Calculated properties

compound & space group & case & functional & remark & result \\
\hline
phosphorus-doped oxide (PSG) with 1 P per 8 Si (Si$_{32}$P$_4$O$_{74}$ cell) & - & reaction P-O + HCl → P-Cl + H-O of one molecule with one P-O bond, for one 1.6 Å P–O bond chosen for its low-energy transition state, attacked P coordinated by 4 O, leaving O by 2 P, P–O–P angle 133° & PBE0-D3(BJ) on r2SCAN+rVV10 geometries & the same calculation in r2SCAN+rVV10 missed its lab check on reaction energies; the glass is a bond-switching model & overall reaction energy from the free gas molecule and guest-free glass to the product (negative if downhill) 0.87 eV \\
gas-phase dissociation SiF4(NHMe2)⁺ (in loosely held pieces) → SiF4 + HNMe2⁺ & - & - & ωB97M-V//ωB97X-D3(BJ) & not checked against measurements & reaction energy for dissociation at 0 K 0.22 eV \\
hydroxylated α-cristobalite SiO$_2$(101) with 4.9 OH/nm² as single silanols & - & ordered monolayer of the silanetriol C12H12O3Si (O-H* + R-Si(OH)3 → O-Si(OH)2R* + H2O, R = biphenyl-4-yl) & r2SCAN+rVV10 on rev-vdW-DF2 geometries & this kind of calculation missed its lab check; the silanes aren't cross-linked; at one density or more, includes a rearrangement of the surface & optimal packing density in terms of energy per molecule, comparing 2.45 and 4.9 2.45 molecules/nm² \\
rhombohedral YOF & R-3m & H on F's site & r2SCAN with HSE06 band edges & the host's gap may be too narrow & trap level E$_t$ − E$_v$ (+2/0) 3.04 eV; trap depth E$_c$ − E$_t$ (+2/0) 3.60 eV \\
gas-phase dissociation aniline → C6H6N (SMILES [NH]c1ccccc1) + H & - & - & ωB97M-V//ωB97X-D3(BJ) & not checked against measurements & bond cleavage energy at 0 K 3.89 eV \\
gas-phase reaction Ti(NMe2)3(hmds) → Ti(NMe2)3 + hmds & - & hmds: bis(trimethylsilyl)amido & a collision-limit estimate on PBE0-D3(BJ) & not checked against measurements & log10 k$_∞$ (s⁻¹), upper bound, 200 °C -22.2; log10 k$_∞$ (s⁻¹), upper bound, 300 °C -14.6; log10 k$_∞$ (s⁻¹), upper bound, 400 °C -9.2 \\
[Ni(H$_2$O)$_6$]²⁺(aq) + NH$_2$OH(aq) ⇌ [Ni(NH$_2$OH)(H$_2$O)$_5$]²⁺(aq) + H$_2$O & - & ligand, in any protonation state: hydroxylamine & r2SCAN-D4/SMD//B3LYP-D4 with 12 explicit outer waters & the same calculation in ωB97M-V/SMD missed its lab check; the method's mean absolute error on like measurements is 1.9 log units & log stability constant (log₁₀ K) at 25 °C 3.8 \\
gaseous CO(OH)2 & - & name: carbonic acid & CCSD(T)//ωB97X-D3(BJ) & - & vertical IE 11.73 eV; adiabatic IP 11.22 eV \\
zinc-blende GaAs & F-43m & Ni on Ga's site, net spin 2 μB at charge -1 and 1 μB at charge -2 & HSE06 hybrid DFT & - & mass-weighted structural difference ΔQ = (Σ m$_i$ ΔR_i²)^½ between charge states -1 and -2 2.32 amu^½ Å; max. atomic displacement, -1/-2 0.12 Å \\
SiH$_3$CH$_2$CHCH$_2$* → CH$_2$CHCH$_2$* + SiH$_3$* over the Si-terminated (011) facet of PtSi (b < a < c) & - & - & rev-vdW-DF2 & not checked against measurements & reaction energy for separately adsorbed reactants and products -0.53 eV \\
non-crystalline In–Ga–Zn oxide with [In]:[Ga]:[Zn] = 1:2:1 & - & Zn atom (bonded to 4 O at 1.96 to 2.06 Å), quenched structure 2, no defects & LAK on r2SCAN geometries & such values missed their lab check; a learned potential made the glass & electric quadrupole interaction constant C_Q(⁶⁷Zn) 16.8 MHz \\
hcp Ru(0001) / 4 atomic planes of W2N (fcc metal with ordered N in half of its octahedral holes)(001) / hcp Ru(0001) junction & - & bottom layer first, near-coincidence cell with 15, 5 and 15 surface unit cells, strain no more than 2.4%, twist angles between neighbouring crystals' close-packed directions θ$_1$ = 4°, θ$_2$ = 4° & r2SCAN meta-GGA & an idealized interface; a layer is distorted or partly rebuilt; a lower structure may exist & areal Bader charge density of the bottom Ru -2.6 e/nm²; net Bader charge per unit area of the W$_2$N 4.8 e/nm²; areal Bader charge density of the top Ru -2.2 e/nm² \\
NH$_2$O⁻-mediated Si–N bond breaking in the Si(NH$_2$)$_3$-NH$_2$ cluster model of silicon nitride in water & - & associative pathway, 3 additional explicit waters, etchant concentration 1 mol/L & ωB97M-V/SMD//B3LYP-D4 & this method missed its lab check; the change with temperature is unreliable; ωB97M-V's Si-N barriers are far below those from measured etch rates & Δ‡G at 80 °C (greatest increase from the reactants or any preceding local minimum) 61.9 kJ/mol; decadic logarithm of the Eyring–Polanyi rate per bond in s⁻¹ at 80 °C with etchant at 1 mol dm⁻³ 3.7 \\
reaction 2 Co(Me-amd)2(g) + SiH2Cl2(g) → Co2Si(s) + 2 HMe-amd(g) + 2 CH3NCNCH3(g) + C2H4(g) + 2 HCl(g) & - & HMe-amd: N,N'-dimethylacetamidine, Me-amd: N,N'-dimethylacetamidinate & ωB97M-V with measured sublimation enthalpies and rev-vdW-DF2's formation energy of the solid & this method missed its lab check & ΔH_298K for the reaction 1.09 eV \\
MeOH adsorbed on Ge(100)-(2×1), with one OH and one H on each dimer, and every OH on the same side of the row & - & adsorbed as the whole molecule, 0.78 per square nanometre & r2SCAN+rVV10 & not checked against measurements & E$_{slab}$+ads − E$_{slab}$ − E$_{ads}$,free -0.78 eV \\
low-density a-InGaZnO$_4$ model with ρ = 4.75 g·cm⁻³ & - & O atom (bonded to 2 In and 2 Zn; 3.30 Å from the defect) at an O vacancy (charge +2; the missing O was bonded to 3 In and 1 Ga; nearest metals In at 2.0 Å, Ga at 2.2 Å, In at 2.4 Å, In at 2.8 Å and Zn at 3.5 Å) & r2SCAN meta-GGA & such values missed their lab check; a learned potential made the glass; the sign means little, as η is near 1 & ¹⁷O QCC (C_Q) -2.40 MHz; EFG asymmetry parameter η 0.97 \\
RuSi & Pm-3m & B trapped at a vacancy of Si, B next to 4 Ru and 1 Si & r2SCAN meta-GGA & - & smallest ħω of the three localized B modes in a rigid host lattice 47 meV; second-lowest of the three local vibrational mode energies of B (host atoms fixed) 69 meV; highest vibrational mode energy ħω of B (host atoms fixed) 69 meV \\
HF-induced splitting of Si(CH$_3$)$_2$(NH$_2$)-NHSiH$_3$ (SiCN model cluster) at its Si–N bond under aqueous conditions & - & associative pathway, 3 additional explicit waters, etchant concentration 1 mol/L & ωB97M-V/C-PCM//B3LYP-D4 & this method missed its lab check; the change with temperature is unreliable; probably overstates the barrier, as another protonated group would leave first; ωB97M-V's Si-N barriers are far below those from measured etch rates & decadic logarithm of the Eyring–Polanyi rate per bond in s⁻¹ at 80 °C with etchant at 1 mol dm⁻³ 3.5 \\
AlMe3 adsorbed on bare Cu(111) & - & adsorbed as the whole molecule, 1.14 per square nanometre & RPA@PBEsol//r2SCAN+rVV10 & not checked against measurements; the RPA's k-mesh may be too coarse; counts from the monomer, though the vapour can be largely dimers & E$_{slab}$+ads − E$_{slab}$ − E$_{ads}$,free -0.50 eV \\
GaEt3 adsorbed on bare TiN(100) & - & adsorbed as the whole molecule, 0.86 per square nanometre & r2SCAN+rVV10 & this method missed its lab check & E$_{slab}$+ads − E$_{slab}$ − E$_{ads}$,free -1.73 eV \\
antipolar orthorhombic (Pbca) HfO2 with Zn on 9.38% of the cation sites and compensating vacancies on 4.69% of the O sites & - & stress-free, one quasi-random Hf29Zn3O61 cell & r2SCAN meta-GGA & not checked against measurements & shortest edge length of the pseudo-cubic unit cell 5.024 Å; intermediate pseudocubic lattice parameter 5.082 Å; longest pseudocubic lattice parameter 5.181 Å \\
tetragonal (P42/nmc) ZrO2 with Sc on 6.25% of the cation sites and compensating vacancies on 1.56% of the O sites & - & clamped to the polar phase's (001) plane at 0% biaxial strain, in its own lowest orientation, one quasi-random Zr30Sc2O63 cell & r2SCAN+rVV10 & - & effective coordination of Sc atoms 5.9; average bond length of Sc 2.133 Å; effective coordination of Zr atoms 6.5; average bond length of Zr 2.150 Å; effective coordination of O atoms 3.3; average bond length of O 2.149 Å \\
the aqueous oxidation of the Ge-Si bond of GeH2(SiH3)-SiH3 (a cluster model of SiGe) by HO2⁻ & - & 1 further explicit water, etchant at 1 mol/L, an alternative to the lowest path found, multistep oxidation & r2SCAN-D4/SMD//B3LYP-D4 & this method missed its lab check; rough, as a constrained structure stands in for a saddle; with so few waters the separated reactants lie too high, so the etchant seems too reactive; ωB97M-V's barriers for Ge and SiGe are far above those from measured etch rates & Δ‡G at 25 °C (greatest increase from the reactants or any preceding local minimum) 28.6 kJ/mol \\
Cu substituting for Ru at the coincidence interface of RuAl(110) with Ti-terminated TiN(111) & - & one solute per 1.64 nm² of interface, lattice-matched at 13:21 surface cells with a 11.3° twist, mismatch strain of 1.7% and -1.2% taken up by TiN & r2SCAN meta-GGA & not checked against measurements; an idealized interface, with no sites tried inside the TiN & lowest segregation energy, referenced to a substitutional site in bulk RuAl (negative values favour segregation) 0.05 eV \\
the reaction Ni(CH3N(CH2)CH2CH2N(CH3)CH3)Cl2* → NiCl2* + CH3N(CH2)CH2CH2N(CH3)CH3* on Al/Ni-terminated NiAl(110) & - & - & harmonic transition-state theory on RPBE//rev-vdW-DF2 & the barrier may be far too high, as the path may not begin at the reactant's lowest pose & log10 of the forward rate constant in s⁻¹ at 200 °C 5.2; log10 of the forward rate constant in s⁻¹ at 300 °C 6.4; log10 of the forward rate constant in s⁻¹ at 400 °C 7.2; log10(k$_{rev}$/s⁻¹) at 300 °C, per site at unit coverages 3.1 \\
one Mo atom adsorbed on 2% biaxially tensile-strained free-standing pristine monolayer 1H-WSe$_2$ & - & transition state for permeation through the layer & r2SCAN+rVV10 & the top is a crossing of two electronic states & deformation energy, E$_{def}$, of the 2D sheet 3.58 eV \\
BPSG dielectric containing three boron and two phosphorus atoms per 14 silicon atoms (represented by Si$_{28}$B$_6$P$_4$O$_{75}$) & - & one NO molecule & PBE0-D3(BJ) on r2SCAN+rVV10 geometries & not checked against measurements; the glass is a bond-switching model; the search can miss sites where the gas takes an electron or reacts & energy of solution at the energetically preferred site (w.r.t. the free gas, negative means bound, median of 5 model cells) -0.26 eV \\
an isolated pair of neutral P and Ag atoms & - & lowest electronic state found, head-on collision, by centre-of-mass energy & scalar-relativistic PBE0 & not checked against measurements & r$_{min}$(E = 1 eV) 1.797 Å; r$_{min}$(E = 3 eV) 1.690 Å; r$_{min}$(E = 10 eV) 1.496 Å; r$_{min}$(E = 30 eV) 1.267 Å; r$_{min}$(E = 100 eV) 1.009 Å; r$_{min}$(E = 300 eV) 0.788 Å \\
Cl–Si(100)(2×1) with one Si–Cl bond per dimer atom & - & O atom (in C7H6O; bonded to C, and to Si of the surface) of reacted benzaldehyde (inserted into a surface Si-Si bond), coverage 0.85 × 10¹⁴ cm⁻² & r2SCAN+rVV10 & other products may be lower & interatomic distance between bonded O and C atoms 1.44 Å; d(O–Si_surf) 1.64 Å; height relative to the topmost heavy atom of the surface before adsorption -1.1 Å \\
Co/1H-WSe$_2$ free-standing monolayer with one Se2 double vacancy, both Se atoms of a column removed (one Co atom) & - & relaxed adsorption geometry & r2SCAN+rVV10 & - & atoms-in-molecules (AIM) charge on Co 0.12 e; Hirshfeld-partitioned spin magnetization on Co 1.57 μ_B; total magnetic moment 1 μ_B; minimum Co–W distance 2.45 Å \\
clean W(110) & - & reaction Hf(OtBu)4 → C16H35HfO4* + H* (by C-H scission; Hf(OtBu)4 = tetrakis(tert-butoxo)hafnium) at a full inhibitor layer of pyridine (bound by pyridine → C5H4N* + ½ H2; 4.7 per nm²), lateral cell area 1.48 nm², under 10 Pa of gas & transition-state theory on r2SCAN+rVV10 & not checked against measurements; the inhibitors move aside, over an unknown barrier; with estimated vibrations & activation energy of the reaction from the adsorbed state, from the local Arrhenius slope at 250 °C 2.73 eV; log10 of the prefactor of the reaction from the adsorbed state in s⁻¹ at 250 °C 9.7; lg(k/s⁻¹) for the reaction starting from the adsorbed state, 250 °C -16.6; log10 of the rate constant of the reverse reaction in s⁻¹ at 250 °C 9.4; log10 of the probability of reaction per gas-surface collision at 250 °C -29.4 \\
CH$_3$C(CH$_2$)CH$_3$ on Si-terminated Mo$_5$Si$_3$(110) & - & - & rev-vdW-DF2 & - & d$_{min}$(C–Si), adsorbate C to surface Si 1.92 Å; longest carbon-carbon bond length in the adsorbate 1.55 Å \\